compound	symmetry	functional	result
CaLa2O2	#139	DFT-HSE06	sizes of the largest moments within atomic spheres (Ca) 0.10 μB
Fe3As	#221	DFT-r2SCAN	elastic constant (C11) 205 GPa; elastic constant (C12) 127 GPa; elastic constant (C44) 89.7 GPa